Simulation summary

compound  symmetry  system  functional  remark  surface energy [J/m²]  measured
SrCaInN(001)  Cmcm  14.8 Å thick  r2SCAN+SOC  -  0.7  -
ZrPtPdIn  F-43m  (110) surface, 9.3 Å film  r2SCAN+SOC  doubtful: it includes the strain energy of another functional's geometry  1.4  -
Ta9Nb2  C2/m  (001) surface, 10.9 Å film  PET-OMAD-S (machine-learned potential)  -  2.8  -
KH2MnPO5  Pmn21  (100) surface, 5.7 Å film  r2SCAN  not the ground state  0.5  -
AgIn₅(010)  Cmmm  6.5 Å thick  r2SCAN  -  0.4  -
La₆NiSn₂(111)  Fm3̄m  17.6 Å thick  r2SCAN+rVV10  -  0.8  -
MnRuCoGa  F-43m  (110) surface, 4.1 Å film  HSE06  doubtful: it includes the strain energy of another functional's geometry  1.2  -
lanthanum diantimonide(010)  P2₁/c  7.3 Å thick  HISS  doubtful: it includes the strain energy of another functional's geometry  0.7  -
ordered Ta₀.₅Nb₀.₅W(110)  Fm3̄m  4.5 Å thick  r2SCAN  -  3.0  -
Cs₂NaMnH₆(112̄0)  P3̄m1  6.2 Å thick  r2SCAN+rVV10  -  0.3  -
α-cristobalite SiO2  P41212  (101) surface, 4.1 Å film  PBEsol  -  0.5  SiO2 (phase not stated): mean surface energy 0.287 J/m² (surface free energy in vacuo)
MgPb₂S₂Se(101̄0)  P3̄m1  14.0 Å thick  HISS  doubtful: it includes the strain energy of another functional's geometry  0.4  -
L12 TiPt3  Pm-3m  (311) surface, 5.9 Å film  HSE06  doubtful: it includes the strain energy of another functional's geometry  2.4  -
Mg2Pd3Zn  P4/mmm  (110) surface, 8.4 Å film  r2SCAN  -  1.3  -
Mg5Sc3  I4/mmm  (100) surface, 5.0 Å film  PBEsol  -  1.0  -
ZrPdSb(001)  Pnma  4.0 Å thick  HISS  doubtful: it includes the strain energy of another functional's geometry  1.7  -